formula  symmetry  system  method  remark  result
Ag6Cu  Immm  -  HSE06  -  N(E) within ~0.4 eV of E_F 0.224 states/eV per atom
KTlTe2  I4/mcm  -  PBEsol+D3(BJ)  -  theoretical ε(lowest unoccupied) − ε(highest occupied) 0.056 eV
Cu2CdGeSe2Te2  Fmm2  Bi_Te center, site fraction 1/8  r2SCAN  -  energy of substitution 1.32 eV
CaMnSb2  P4/nmm  (100) slab, slab thickness = 4.3 Å  HISS  not the ground state; doubtful  work function φ 3.92 eV
CaPd4Ge2  P42/mnm  (001) surface, 9.6 Å film  PBEsol  -  N(E) within ~0.2 eV of E_F 0.624 states/eV per atom
SrCoGe2O6  C2/c  (001) slab, slab thickness = 10.5 Å  r2SCAN  -  surface energy 0.99 J m⁻²
Ti2As  I4/mmm  (001) slab, slab thickness = 21.1 Å  BEEF-vdW  -  surface energy 1.60 J m⁻²
In5GaN5Sb  P3m1  neutral V_N center (site 2 of 5), 36-atom host supercell, chemical potentials taken from the elemental phases  PBEsol  -  E_f 1.49 eV
WPdNi6  P4/mmm  In substituting for Pd, 1 in 4  PBEsol  -  N(E) within ~0.4 eV of E_F 0.918 states/eV per atom
ZrPt2Se5Te  Cm  two-dimensional structure, N = 3 layers  r2SCAN+D3(BJ)  doubtful  conduction-band effective mass 0.81 m_0
ordered ZrBr0.5Cl1.5I2  P1  -  HSE06+D3  -  theoretical E_gap 3.23 eV
Sn6As2PSe6  C2/m  -  rev-vdW-DF2  -  N(E) within ~0.4 eV of E_F 0.293 states/eV per atom; energy relative to the composition-weighted average of Sn2PSe2 and Sn2AsSe2 in their R-3m forms 1.224 meV per atom
FeCo4Ga5  P4/mmm  (110) surface, 8.0 Å film  PBEsol  -  surface energy 1.71 J m⁻²
GdFe2B2  I4/mmm  (101) slab, slab thickness = 13.4 Å  HSE06  -  work function φ 4.61 eV
TlIn4I5  Immm  neutral Cu_i center, 30-atom simulation cell  r2SCAN  -  max. displacement of host atoms 0.432 Å
SrTeO3  P21/c  -  HSE06  -  theoretical largest gap near E_F 5.096 eV; theoretical ε(lowest unoccupied) − ε(highest occupied) 5.096 eV